A Si dangling bond (backed by three Si, a centre of the Pb family) near the interface of SiO2/Si(001) (model 2) (depth in Si = 1.3 Å, relative to interface 2) was studied in DFT-r2SCAN (remark: one site in one model; the same calculation in HSE06 failed its lab check), where its U_eff (q = 0) equals 0.88 eV.

the gas-phase ion-pair formation e⁻ + SnMeI2 → SnI2⁻ + CH3⁺ + e⁻ was studied in ωB97M-V//ωB97X-D3(BJ) (remark: not checked against measurements), where its 0 K thermochemical threshold energy equals 8.93 eV.

Within DFT-r2SCAN, an O atom (neighbours Zn at 1.89 Å (which has 4 O), Zn at 1.96 Å (5 O), In at 1.98 Å (5 O); 2.5 Å from the defect) at an O vacancy holding one H (charge -1; as H on metal; the missing O was bonded to 4 In; nearest metals Ga at 1.7 Å, In at 1.7 Å, In at 1.8 Å, In at 3.2 Å and Zn at 3.6 Å) in amorphous mixed oxide of indium, gallium and zinc in the atomic proportions 4:1:1 (remark: such values missed their lab check; a learned potential made the glass; it may ionize in a larger cell; metals trap two of the electrons, and in HSE06 such forms are almost never as stable as charge +1) is found to have a ¹⁷O quadrupolar coupling constant C_Q of -4.74 MHz and an asymmetry ηQ of the quadrupole coupling tensor of 0.85.

A Cl atom (bonded to Si; one of 2 alike) of intact adsorbed SiCl4 on clean RuAl(110) (surface coverage 1.00 nm⁻²) was studied in r2SCAN+rVV10 (remark: at best metastable, as a reacted form is lower), where its d(Cl–Si) equals 2.02 Å and its height above the topmost non-hydrogen atom of the adsorbate-free surface equals 5.5 Å.

Within DFT-HSE06, the point defect Se(O) in B-Ta2O5 [C2/c] (8f Wyckoff site, 2 Ta neighbours, mean distance 1.92 Å) is found to have a shortest Se–Ta separation, defect charge 0 of 2.35 Å and a displacement of Se from the lattice site in charge state 0 of 0.78 Å.

Within detailed balance with unit sticking on rev-vdW-DF2, Al(C2H5)2(acac) on Al3Sc(111) terminated by both Al and Sc (acac: acetylacetonate) (remark: this method missed its lab check on binding energies) is found to have a log10(k_des/s⁻¹) at 200 °C of 4.4, a log10(k_des/s⁻¹) at 300 °C of 7.2 and a log10(k_des/s⁻¹) at 400 °C of 9.1.

The reaction [C2H6N]* + Mo(PhEt)2 → [C2H6N]Mo(PhEt)* + PhEt (Mo(PhEt)2 = bis(ethylbenzene)molybdenum) at a full inhibitor layer of bis(dimethylamino)dimethylsilane (bound by SiMe2(NMe2)2 → SiC4H12N* + C2H6N*; 1.1 per nm²) on clean TiN(100) (slab cell with a surface area of 1.78 nm²) was studied in r2SCAN+rVV10 (remark: not checked against measurements; a structure isn't fully relaxed), where its reaction energy from the separated reactants to the separated products equals -0.37 eV.

GaAs (F-43m) with Mg on 6.25% of the Ga sites (1.4×10²¹ cm⁻³) (periodic array of neutral dopants, at the undoped r2SCAN lattice) was studied in DFT-r2SCAN (remark: the same calculation in HSE06 missed its lab check), where its SOC-induced change in optical effective mass (undoped host, rigid bands, same hole concentration) equals 17 %.

The recoil ejection of SiF2 from the surface of bare buckled-dimer Si(100)-p(2×2) + F (10.2 nm⁻²) (1.18 nm² cell, 0 K, one simulation of a 5.413 eV kick along the outward normal to the whole SiF2 unit, which is anchored by 2 Si-Si bonds and whose Si sits 1.49 Å below the top atom) was studied in r2SCAN molecular dynamics, where its SiF2 restoring force (t = 14.33 fs) equals 2.83 eV/Å, its SiF2 restoring force (t = 28.68 fs) equals 3.27 eV/Å, its SiF2 restoring force (t = 48.59 fs) equals 3.17 eV/Å, its SiF2 restoring force (t = 87.82 fs) equals 0.85 eV/Å, its SiF2 restoring force (t = 149.93 fs) equals -0.20 eV/Å and its SiF2 restoring force (t = 198.97 fs) equals -0.13 eV/Å.

Within ωB97X-D3(BJ), gaseous MgH(NEtMe)⁻ (doublet, anion of: (ethylmethylamido)hydridomagnesium) is found to have a central atom–ligand distance d(Mg–H) of 1.786 Å, a Mg-N internuclear distance of 1.975 Å and an angle H-Mg-N of 118 degrees.

Within B2GP-PLYP-D3(BJ)//ωB97X-D3(BJ), the gas-phase dissociative electron attachment e⁻ + TiCpH2 → TiH2 + Cp⁻ (remark: not checked against measurements) is found to have a 0 K thermochemical threshold energy of 2.39 eV.

Within r2SCAN-D4/SMD//B3LYP-D4, the aqueous cleavage of the In-O bond of In(OH)2(H2O)-OSn(OH)3 (a cluster model of an oxide of In, Ga, Zn or Sn, such as IGZO or ITO) by acid hydrolysis with H3O⁺ (1 M etchant, +3 explicit H2O, hydrolytic cleavage) (remark: this method missed its lab check; the metal has fewer neighbors than in many solids, so may react far more easily than its film; the metal may hold too few waters; ωB97M-V's barriers on metals are below measured ones; forms with a further bridge, which can be much lower, were left out) is found to have a Δ‡G at 25 °C (greatest increase from the reactants or any preceding local minimum) of 46.0 kJ/mol and a base-10 logarithm of the per-bond Eyring rate in s⁻¹ at 25 °C and an etchant concentration of 1 mol L⁻¹ of 4.7.